Calculated properties

MACE-MPA-0 (machine-learned potential) gives NiSnSb2 [P3m1] a C44 of 8.30 GPa, a Poisson's ratio νH in the Hill approximation of 0.386, a longitudinal acoustic velocity (polycrystalline average) of 3.340 km/s, an aggregate shear-wave velocity VS of 1.437 km/s and a θD from the mean sound velocity of 157.6 K.